Computed values

[PBEsol at r2SCAN's lattice] silicon (Si), Cl_{i}–Se_{Si} pair, Cs geometry, charge q = 0: defect bond length d_Cl-Si from a single-k-point calculation in the 64-site supercell = 2.099 angstrom
[r2SCAN+rVV10] amorphous HfO2 with 6.7 F per nm², Cl atom (bonded to Si, and to Hf of the surface) of intact adsorbed SiMe3Cl, coverage 0.84 per nm² (remark: one small patch, and a learned potential made the glass; the surface is metastable, as it has a lower form): interatomic distance between bonded Cl and Si atoms = 2.14 angstrom, r(Cl_ads–Hf_surf) = 2.87 angstrom, height h above the top non-H atom of the adsorbate-free slab = -1.1 angstrom
[r2SCAN+rVV10] adsorbate-free Pt(111), Cl atom (in Cl2Si; bonded to Si; one of 2 alike) of reacted Si2Cl6 (split into Cl3Si (on Pt), Cl2Si (on Pt) and Cl (on Pt)), coverage = 0.94/nm2 (remark: other products may be lower): interatomic distance between bonded Cl and Si atoms = 2.04 angstrom, height h above the top non-H atom of the adsorbate-free slab = 3.5 angstrom